DFT results

compound  space group  method  result
Hg2Sn2Sr  C2/m, No. 12  r²SCAN  real part of the dielectric function at 633 nm -3.8; imaginary part of the dielectric constant at a wavelength of 633 nm 28
Ca2Na4P4Ti  Cc, No. 9  r²SCAN + spin-orbit coupling  valence-band spin-splitting energy 5 meV; conduction-band spin splitting Δc 0.00 meV
C16H24CaN6O10S4  P-1, No. 2  r²SCAN+rVV10  energy spacing of the two uppermost valence bands 0.01 eV
AuSi3Sr  I4mm, No. 107  r²SCAN  shear modulus G 46.4 GPa; Young's modulus E 119 GPa; Poisson's ratio 0.28; calculated density 6.31 g cm⁻³; bulk modulus B 89.6 GPa; universal anisotropy index (5G_V/GR + KV/KR − 6) 0.27